Si_Al point defect close to the interface of amorphous Al₂O₃ on amorphous SiO₂, 0.1 Å from interface 2 in a-Al₂O₃, coordinated by 4 O by HISS (remark: one site in one model; a metastable level in HSE06; includes a wider rearrangement of the stack; not converged with the cell's size; the same calculation in HSE06 missed its lab check) -> defect level (0/-1) above EV of a-Al₂O₃ 4.14 eV